Computed values

trigonal Nb5TiC3N3 (P3m1) was studied in PET-OMat-S (machine-learned potential), where its formation energy equals -0.71 eV per atom.
MAX-phase Ti2GaC ((11-20) in-plane biaxial strain of -3%) was studied in DFT-r2SCAN, where its lattice constant a equals 3.014 Å, its lattice constant c equals 12.96 Å, its density equals 5.653 g/cm³, its mean distance to the nearest neighbour equals 2.236 Å, its shortest distance from C to its first shell of neighbours equals 2.067 Å and its longest distance from C to its first shell of neighbours equals 2.109 Å. Measurements on unstrained Ti2GaC (MAX phase, P63/mmc) find a = 3.07, c = 13.52 Å.
orthorhombic BaCaCu4O6 (Pmm2) was studied in DFT-PBEsol, where its volume equals 13.4 Å³ per atom.
Cr2Se3 (P-31c) (+3% biaxial strain in the (0001) plane) was studied in DFT-r2SCAN, where its net magnetic moment equals 1.20 μB per atom.